Simulation summary

With r2SCAN meta-GGA, we obtain for CrMnFeGa (space group I-4m2) a field gradient Vzz (Cr) of -1.42 ×10²¹ V/m², a field gradient's asymmetry (Cr) of 0.00, a quadrupole coupling size (Cr) of 5.15 MHz, a highest NQR line (Cr) of 2.57 MHz, a field gradient Vzz (Mn) of 0.93 ×10²¹ V/m² and a field gradient's asymmetry (Mn) of 0.00. Calculations on monoclinic AgAsSe (space group #4) with r2SCAN meta-GGA yield a field gradient Vzz (Se) of 30.2 ×10²¹ V/m² and a field gradient's asymmetry (Se) of 0.98. With r2SCAN meta-GGA, we obtain for tetragonal LaScSn (space group #129) a field gradient Vzz (La) of 1.70 ×10²¹ V/m², a field gradient's asymmetry (La) of 0.00, a quadrupole coupling size (La) of 8.47 MHz, a highest NQR line (La) of 1.81 MHz, a field gradient Vzz (Sc) of 0.03 ×10²¹ V/m² and a field gradient Vzz (Sn) of 1.39 ×10²¹ V/m². Calculations on triclinic Tl3Co2Br8 (space group #2) with r²SCAN+U+rVV10 yield a field gradient Vzz (Co) of -1.52 ×10²¹ V/m², a field gradient's asymmetry (Co) of 0.77, a quadrupole coupling size (Co) of 15.4 MHz and a highest NQR line (Co) of 3.10 MHz. Calculations on Ti4NbS8 (space group R-3m) with r2SCAN meta-GGA yield a field gradient Vzz (Nb) of 4.25 ×10²¹ V/m², a field gradient's asymmetry (Nb) of 0.00, a quadrupole coupling size (Nb) of 32.9 MHz and a highest NQR line (Nb) of 5.48 MHz. Calculations on trigonal CaBiOsO6 (space group #163) with r2SCAN meta-GGA yield a field gradient Vzz (Ca) of 0.70 ×10²¹ V/m², a field gradient's asymmetry (Ca) of 0.01, a quadrupole coupling size (Ca) of 0.689 MHz, a highest NQR line (Ca) of 0.148 MHz, a field gradient Vzz (Bi) of 17.9 ×10²¹ V/m² and a field gradient's asymmetry (Bi) of 0.00. Calculations on rhombohedral Pd2CuSi4 (space group #166) with r2SCAN meta-GGA yield a field gradient Vzz (Pd) of -3.43 ×10²¹ V/m², a field gradient's asymmetry (Pd) of 0.00, a quadrupole coupling size (Pd) of 54.7 MHz, a highest NQR line (Pd) of 16.4 MHz, a field gradient Vzz (Cu) of -3.23 ×10²¹ V/m² and a field gradient's asymmetry (Cu) of 0.00. Calculations on orthorhombic MgTiN2 (space group #62) with r2SCAN meta-GGA yield a field gradient Vzz (Mg) of -0.96 ×10²¹ V/m², a field gradient's asymmetry (Mg) of 0.06, a quadrupole coupling size (Mg) of 4.63 MHz, a highest NQR line (Mg) of 1.39 MHz, a field gradient Vzz (Ti) of 1.88 ×10²¹ V/m² and a field gradient's asymmetry (Ti) of 0.58. With r2SCAN meta-GGA, we obtain for orthorhombic Ba8InGa2 (space group #44) a field gradient Vzz (In) of -7.32 ×10²¹ V/m², a field gradient's asymmetry (In) of 0.41, a quadrupole coupling size (In) of 137 MHz, a highest NQR line (In) of 22.5 MHz, a field gradient Vzz (Ga) of 3.26 ×10²¹ V/m² and a field gradient's asymmetry (Ga) of 0.61. With r²SCAN+rVV10, we obtain for NaSbTeS (space group R3m) a field gradient Vzz (Na) of 0.021 ×10²¹ V/m², a field gradient's asymmetry (Na) of 0.00, a quadrupole coupling size (Na) of 0.053 MHz, a highest NQR line (Na) of 0.027 MHz, a field gradient Vzz (Sb) of 0.195 ×10²¹ V/m² and a field gradient's asymmetry (Sb) of 0.00. With r2SCAN meta-GGA, we obtain for tetragonal HfNb2 (space group #139) a field gradient Vzz (Hf) of -14.3 ×10²¹ V/m², a field gradient's asymmetry (Hf) of 0.00, a quadrupole coupling size (Hf) of 1162 MHz, a highest NQR line (Hf) of 249 MHz, a field gradient Vzz (Nb) of 4.00 ×10²¹ V/m² and a field gradient's asymmetry (Nb) of 0.00. Calculations on trigonal RbSnSbI6 (space group #149) with r²SCAN+rVV10 yield a field gradient Vzz (Rb) of -0.45 ×10²¹ V/m², a field gradient's asymmetry (Rb) of 0.00, a quadrupole coupling size (Rb) of 1.44 MHz, a highest NQR line (Rb) of 0.722 MHz, a field gradient Vzz (Sn) of -0.155 ×10²¹ V/m² and a field gradient's asymmetry (Sn) of 0.00. With r²SCAN+rVV10, we obtain for orthorhombic AgGeTe2 (space group #31) a field gradient Vzz (Ag) of 5.98 ×10²¹ V/m², a field gradient's asymmetry (Ag) of 0.01, a field gradient Vzz (Ge) of -8.22 ×10²¹ V/m², a field gradient's asymmetry (Ge) of 0.37, a quadrupole coupling size (Ge) of 39.0 MHz and a highest NQR line (Ge) of 6.42 MHz. With r2SCAN meta-GGA, we obtain for triclinic Tl2CrTi2S6 (space group #2) a field gradient Vzz (Tl) of -11.9 ×10²¹ V/m², a field gradient's asymmetry (Tl) of 0.31, a field gradient Vzz (Cr) of 1.78 ×10²¹ V/m², a field gradient's asymmetry (Cr) of 0.22, a quadrupole coupling size (Cr) of 6.45 MHz and a highest NQR line (Cr) of 3.25 MHz. With r2SCAN meta-GGA, we obtain for SrMg2Hf2O7 (space group I4/mmm) a field gradient Vzz (Sr) of -2.18 ×10²¹ V/m², a field gradient's asymmetry (Sr) of 0.00, a quadrupole coupling size (Sr) of 16.1 MHz, a highest NQR line (Sr) of 2.68 MHz, a field gradient Vzz (Mg) of 1.60 ×10²¹ V/m² and a field gradient's asymmetry (Mg) of 0.00. Calculations on orthorhombic CuZr6N4 (space group #63) with r2SCAN meta-GGA yield a field gradient Vzz (Cu) of 2.55 ×10²¹ V/m², a field gradient's asymmetry (Cu) of 0.44, a quadrupole coupling size (Cu) of 13.6 MHz and a highest NQR line (Cu) of 7.01 MHz. With r2SCAN meta-GGA, we obtain for tetragonal Sr2MgAg3In4 (space group #115) a field gradient Vzz (Sr) of 2.72 ×10²¹ V/m², a field gradient's asymmetry (Sr) of 0.18, a quadrupole coupling size (Sr) of 20.0 MHz, a highest NQR line (Sr) of 3.33 MHz, a field gradient Vzz (Mg) of -0.64 ×10²¹ V/m² and a field gradient's asymmetry (Mg) of 0.00. With r²SCAN+rVV10, we obtain for LiYNpS4 (space group Imma) a field gradient Vzz (Li) of -0.026 ×10²¹ V/m², a field gradient's asymmetry (Li) of 0.60, a quadrupole coupling size (Li) of 0.025 MHz, a highest NQR line (Li) of 0.013 MHz, a field gradient Vzz (Y) of 1.62 ×10²¹ V/m² and a field gradient's asymmetry (Y) of 0.60. With r²SCAN+rVV10, we obtain for tetragonal CeTeCl (space group #129) a field gradient Vzz (Te) of -9.11 ×10²¹ V/m², a field gradient's asymmetry (Te) of 0.00, a field gradient Vzz (Cl) of 4.63 ×10²¹ V/m², a field gradient's asymmetry (Cl) of 0.00, a quadrupole coupling size (Cl) of 9.16 MHz and a highest NQR line (Cl) of 4.58 MHz. With r2SCAN meta-GGA, we obtain for LiYBe2H8 (space group P-3m1) a field gradient Vzz (Li) of -0.067 ×10²¹ V/m², a field gradient's asymmetry (Li) of 0.00, a quadrupole coupling size (Li) of 0.065 MHz, a highest NQR line (Li) of 0.032 MHz, a field gradient Vzz (Y) of -8.89 ×10²¹ V/m² and a field gradient's asymmetry (Y) of 0.00. With r²SCAN+U, we obtain for CuFe2H2As2O10 (space group P-1) a field gradient Vzz (Cu) of -14.5 ×10²¹ V/m², a field gradient's asymmetry (Cu) of 0.47, a quadrupole coupling size (Cu) of 77.1 MHz, a highest NQR line (Cu) of 39.9 MHz, a field gradient Vzz (Fe) of 5.65 ×10²¹ V/m² and a field gradient's asymmetry (Fe) of 0.92. Calculations on tetragonal FeCuGe (space group #129) with r2SCAN meta-GGA yield a field gradient Vzz (Fe) of 1.56 ×10²¹ V/m², a field gradient's asymmetry (Fe) of 0.00, a field gradient Vzz (Cu) of -2.84 ×10²¹ V/m², a field gradient's asymmetry (Cu) of 0.00, a quadrupole coupling size (Cu) of 15.1 MHz and a highest NQR line (Cu) of 7.56 MHz. Calculations on trechmannite (AgAsS2) with r2SCAN meta-GGA yield a field gradient Vzz (Ag) of -4.13 ×10²¹ V/m², a field gradient's asymmetry (Ag) of 0.69, a field gradient Vzz (As) of -18.5 ×10²¹ V/m², a field gradient's asymmetry (As) of 0.24, a quadrupole coupling size (As) of 139 MHz and a highest NQR line (As) of 70.1 MHz. With r2SCAN meta-GGA, we obtain for hexagonal Sc2NbAlB8 (space group #191) a field gradient Vzz (Sc) of 1.73 ×10²¹ V/m², a field gradient's asymmetry (Sc) of 0.00, a quadrupole coupling size (Sc) of 9.19 MHz, a highest NQR line (Sc) of 1.97 MHz, a field gradient Vzz (Nb) of 2.52 ×10²¹ V/m² and a field gradient's asymmetry (Nb) of 0.00.